{"compound": "near-interface Si dangling bond with two O and one Si back-bonds at SiO₂ on Si(001) (model 2)", "system": "0.9 Å into the amorphous SiO2 from interface 1, total charge 0, reaction: Si-F + H2O → Si-OH + HF", "method": "HSE06 + transition-state theory with a kT/h prefactor", "remark": "one path at one site in one model; not checked against measurements", "log10 of the ZPE-corrected forward rate constant in s⁻¹ at 125 °C": -4.8, "log10 of the ZPE-corrected forward rate constant in s⁻¹ at 400 °C": 2.7}
{"compound": "Ru(0001) with no preadsorbed species", "system": "band of the Mo-Cl stretch of Cl bonded to Mo (mixed with the Ru-O stretch of O bonded to Mo and Ru; one mode per cell) at the reacting site before the step MoO2Cl* → MoO2* + Cl* (earlier: MoO2Cl2 dissociates at its bond to Cl), simulation cell of 1.0 nm²", "method": "r²SCAN+rVV10", "remark": "such values missed their lab check in r2SCAN+rVV10", "harmonic frequency [cm⁻¹]": 402}
{"compound": "RhAl", "space_group": "Pm-3m", "system": "Ar trapped at a vacancy of Rh, Ar next to 8 Al and 6 Rh", "method": "r²SCAN+rVV10 on rescaled r²SCAN geometries", "remark": "not checked against measurements; the small cell strains the interstitial, raising its energy", "binding energy Eb between the vacancy and the Ar interstitial (zero-point vibrations omitted, positive if binding is favourable) [eV]": 6.32, "energy released when the vacancy captures an interstitial Ar atom (positive if exothermic, with r²SCAN zero-point correction) [eV]": 6.34}
{"compound": "reaction of H₃PO₄ with Si(OH)F₂–OSiH₃ (model compound for SiO₂) that cleaves the Si–O linkage in aqueous solution", "system": "cluster-continuum, 1 added explicit waters, etchant at 1 M, addition–elimination via an adduct", "method": "ωB97M-V/SMD//B3LYP-D4", "remark": "this method missed its lab check", "Gibbs free energy barrier at 25 °C (largest rise from the reactants or any preceding minimum) [kJ mol⁻¹]": 52.7, "log10 k (Eyring, per bond, k in s⁻¹, 25 °C, 1 M etchant)": 3.6, "log10 k_Eyring (second order, per bond, k in L mol⁻¹ s⁻¹, dilute limit, 25 °C)": 3.6}
{"compound": "aluminum nitride (AlN)", "system": "Hᵢ–Ti_Al pair, charge -2, spin 1, about Cs symmetry, nucleus: Al with 4 N at 1.82 to 1.91 Å, 3.07 Å from the atom with the most spin, mean of 2 alike", "method": "r²SCAN on HSE06 geometries", "²⁷Al CQ [MHz]": -4.24, "Voronoi spin population of the atom [electrons]": 0.011}
{"compound": "alpha-Ga2O3", "space_group": "R-3c", "system": "Mn on Ga's site, charge +1, 3 unpaired electrons, no free-carrier scattering, 1e20 defects/cm³, averaged over directions", "method": "r²SCAN + T-matrix and Boltzmann transport", "remark": "this method missed its lab check on dopants that give free carriers; the defect's scattering is probably a little low; leaves out scattering by the defect's spin or reorientation", "200 K lattice thermal conductivity [W/(m·K)]": 26.6, "400 K lattice thermal conductivity [W/(m·K)]": 11.4, "600 K lattice thermal conductivity [W/(m·K)]": 7.41}
{"compound": "amorphous oxide of In and Ga in the atomic ratio 1:1", "system": "O atom (neighbours Ga at 1.88 Å (which has 4 O), Ga at 1.95 Å (5 O), In at 2.09 Å (5 O)), pristine, quenched model 5", "method": "r²SCAN ΔSCF", "remark": "not checked against measurements; a learned potential made the glass", "O 1s XPS binding energy shift vs. the mean over O atoms in the defect-free film [eV]": 0.55}
{"compound": "4H-silicon carbide", "system": "Ti_Si–Sc_Si pair, 4H polytype, charge 0, spin 1/2, on the quasi-cubic site of Si and the quasi-cubic site of Si, about C1 symmetry, nucleus: Ti with 4 C at 1.93 to 2.02 Å, part of the defect, 5.13 Å from the atom with the most spin", "method": "r²SCAN on HSE06 geometries", "remark": "not checked against measurements", "⁴⁷Ti quadrupolar coupling constant [MHz]": -17.1}
{"compound": "the reactant complex of the gas-phase protolysis TaCl5 + CH3C(O)OH → Ta(CH3C(O)O)Cl4 + HCl", "system": "singlet", "method": "r²SCAN-D4//ωB97X-D3(BJ)", "remark": "not checked against measurements", "ΔH(298 K) relative to separated reactants [kJ mol⁻¹]": -99.6}
{"compound": "amorphous oxide of Ga and Zn in the atomic ratio 1:2", "system": "Zn atom (neighbours O at 1.92, 1.95 and 2.06 Å; H at 1.59 Å; nearest metal Zn at 2.82 Å; 1.59 Å from the defect) at interstitial H (charge -1; as H on metal; nearest metals Zn at 1.6 Å, Zn at 1.7 Å, Ga at 2.5 Å, Zn at 2.9 Å and Zn at 2.9 Å)", "method": "r²SCAN ΔSCF", "remark": "not checked against measurements; a learned potential made the glass; usually not the lowest form at this charge; includes a lasting rearrangement of the glass; without the cell's charged background, about 0.2 eV higher per unit of positive charge", "Zn 2p XPS binding energy shift vs. the mean over Zn atoms in the defect-free film [eV]": -0.19}
{"compound": "As substituting for Si at the metastable form of the coincidence interface of C54 TiSi2(001) with N-terminated wurtzite AlN(000-1)", "system": "substituting for Si 3.0 Å from the interface plane, one solute atom per 0.79 nm², matched at 4:9 surface cells, rotated by 0.1°, AlN strained by 2.5% and 1.9%, with a the shortest axis and c the longest", "method": "r²SCAN", "remark": "not checked against measurements; an idealized interface, with no sites tried inside the AlN; the clean interface may be only metastable", "segregation energy relative to a substitutional site in bulk TiSi₂ (negative = favorable segregation) [eV]": -0.03}
{"compound": "sublimation Al2(tBu)4(CH5N2)2(s) → Al2(tBu)4(CH5N2)2(g) (CH5N2 has SMILES CN[NH-])", "system": "molecular solid, P21/c, 4 f.u. per primitive cell, assumed isostructural with the gallium analogue", "method": "PBE0-D4//rev-vdW-DF2", "remark": "the same calculation in rev-vdW-DF2 missed its lab check on differences between like compounds", "sublimation energy excluding zero-point and thermal contributions [kJ mol⁻¹]": 114.1, "approximate solid-to-gas enthalpy change at 298 K (static energy change − 2RT) [kJ mol⁻¹]": 109.2, "D4 contribution to ΔE_sub (static) [kJ mol⁻¹]": 129.1}
{"compound": "bare (0001)-oriented cobalt surface", "system": "surface Co atom (bonded to 9 Co, and to Cl and In of the adsorbate; 0.1 Å above the adsorbate-free surface's top heavy atom) beside reacted InCl3 (split into In (on Co) and 3 × Cl (on Co)), coverage = 1.19/nm2", "method": "r²SCAN ΔSCF on r²SCAN+rVV10 geometries", "remark": "its lab check passed, but had no case like this; its calibration, in a metal, may not carry over; other products may be lower; about the mean of a spin-split line", "binding energy of the Co 2p3/2 photoemission line (zero at the Fermi level, calibrated using one measured line) [eV]": 778.28}
{"compound": "the transition state in the aqueous cleavage of the Ge-Si bond of GeH2(SiH3)-SiH3 (a cluster model of SiGe) by HF2⁻", "system": "6 further explicit waters, etchant at 1 mol/L, direct path with no adduct; at this point: Si-F forms, Ge-F forms, Ge-Si breaks and H transfer", "method": "ωB97M-V/SMD//B3LYP-D4", "Ge-Si Wiberg bond order (bond to the leaving group)": 0.16, "partial charge on the central Ge from IAO population analysis [e]": 0.61, "IAO charge on the leaving Si [e]": 0.01, "Wiberg bond index of the forming Ge–F bond": 0.48}
{"compound": "monoclinic ZrO2", "space_group": "P21/c", "system": "Cl on O's site next to Y on Zr's site, charge -1, spin 1/2, on the O site with 3 Zr at a mean 2.09 Å, about C1 symmetry, nucleus: Zr with 6 O at 2.09 to 2.29 Å and 1 Cl at 2.46 Å, with the most spin", "method": "PBEsol on HSE06 geometries", "remark": "not checked against measurements", "⁹¹Zr quadrupole coupling constant CQ [MHz]": -25.7}
{"compound": "ordered Sc₀.₁₂₅Al₀.₈₇₅N", "space_group": "#8", "system": "point defect Au_Al, chemically ordered alloy, 2a site, 4 N neighbors, mean bond length 1.91 Å", "method": "r²SCAN", "remark": "this charge state isn't settled", "nearest-neighbour distance dNN of Au (neighbour: N), charge +2 [Å]": 2.08, "Au displacement from the ideal lattice site, charge state +2 [Å]": 0.31, "nearest-neighbour distance dNN of Au (neighbour: N), charge 0 [Å]": 2.13, "Au displacement from the ideal lattice site, charge state 0 [Å]": 0.20}